First-principles data

r2SCAN on HSE06 geometries gives Sr_{Al} in w-AlN (charge +2, spin 3/2, about Cs symmetry, nucleus: Al with 4 N at 1.85 to 1.94 Å, 1.94 Å from the atom with the most spin, mean of 2 alike) (remark: the ground state is unsure; the isotropic part lacks core polarization) an isotropic hyperfine parameter a for ²⁷Al of -6.77 MHz and a ²⁷Al dipolar hyperfine coupling b (A∥ = a_iso + 2b) of 0.22 MHz.